Simulation summary

We ran HISS on monoclinic Hf₂VS₄Te₂ in C2/m, monoclinic and found that its largest spin moment on one atom is 1.843 μB.
We ran DFT (PBEsol) on triclinic Sc₂ZnVO₆ in P1, triclinic and found that its largest spin moment on one atom is 0.756 μB.
We ran r2SCAN+D3(BJ) on In15RuSb16 in I-43m and found that its largest spin moment on one atom is 0.617 μB.
When a trigonal Ta₂VO₆(11-20) slab in P-31m, trigonal (10.3-Å-thick slab) is calculated with HSE06 hybrid DFT, the largest spin moment on one atom is 2.625 μB.
When the (010) surface of NaCoNi2O6 in C2/m (12.5 Å film) is calculated with r2SCAN+rVV10, the largest spin moment on one atom is 0.814 μB.
We ran HSE06 hybrid DFT on tetragonal UBiTe in P4/nmm, tetragonal and found that its largest spin moment on one atom is 2.790 μB.
We ran r2SCAN+rVV10 on rhombohedral BaCoS₂O₈ in R-3, rhombohedral and found that its largest spin moment on one atom is 2.686 μB.
We ran r2SCAN meta-GGA on a LuFeO₃ orthoferrite(001) slab (10.1-Å-thick slab) and found that its largest spin moment on one atom is 4.045 μB.
When MoZnInF6 in P312 is calculated with OFR2, the largest spin moment on one atom is 2.543 μB.
We ran r2SCAN+rVV10 on β-FeB₄O₇ and found that its largest spin moment on one atom is 3.508 μB.
We ran DFT (PBEsol) on a (110)-oriented slab of Cs₂CrF₆ (~13 Å thick, outermost F replaced by H) and found that its largest spin moment on one atom is 1.875 μB.
When orthorhombic CuMnVO₄ in Cmcm, orthorhombic is calculated with r2SCAN meta-GGA (remark: not the ground state), the largest spin moment on one atom is 4.439 μB.
We ran r2SCAN+rVV10 on monoclinic CaMnGe₂O₇ in C2, monoclinic and found that its largest spin moment on one atom is 2.606 μB.
When the (100) surface of CaMnF6 in C2/m (7.8 Å film) is calculated with HSEsol (remark: doubtful: the result may have an error that comes from the set-up or the analysis), the largest spin moment on one atom is 2.577 μB.
When double perovskite Sr₂CoMoO₆ in I4/m, tetragonal is calculated with r2SCAN meta-GGA (remark: not the ground state), the largest spin moment on one atom is 2.646 μB.
When tetragonal EuHCl in P4/nmm, tetragonal is calculated with BEEF-vdW, the largest spin moment on one atom is 6.664 μB.
When monoclinic KCr₃S₅ in C2/m, monoclinic is calculated with DFT-LDA (remark: not the ground state), the largest spin moment on one atom is 3.240 μB.
When a neutral native Si interstitial in tetragonal LaSi₂TaO₈ in I-4, tetragonal (24-site supercell) is calculated with vdW-DF-C09 (remark: doubtful: a missing or small moment may come from starting with too little spin, or none), the largest spin moment on one atom is 0.001 μB.
When a hexagonal Zr₂VC(10-10) slab in P6₃/mmc, hexagonal (11.1-Å-thick slab) is calculated with DFT (PBEsol) (remark: doubtful: the cells may differ in a second way, such as a distortion that only some of them made, so their differences needn't come from the stated change), the largest spin moment on one atom is 1.465 μB.
We ran PBEsol+SOC on a tetragonal RbMnSe₂(100) slab in I-4m2, tetragonal (5.9-Å-thick slab) and found that its largest spin moment on one atom is 4.056 μB and its largest orbital moment on one atom, in size is 0.052 μB.
When MgFeCr3AlO8 in R3m is calculated with r2SCAN meta-GGA (remark: not the ground state), the largest spin moment on one atom is 3.436 μB.
When monoclinic Li₂UBr₆ in C2/m, monoclinic is calculated with N12, the largest spin moment on one atom is 2.133 μB.
We ran rVV10+SOC on a freestanding sheet of orthorhombic CuGeO₃ in Pmma, orthorhombic (1 layer thick) (remark: not the ground state; doubtful: the run may have ended in a false, metastable or unconverged electronic or spin state) and found that its largest spin moment on one atom is 0.003 μB.
We ran HSE06 hybrid DFT on TiMnO4 in P2/c (remark: not the ground state) and found that its largest spin moment on one atom is 2.725 μB.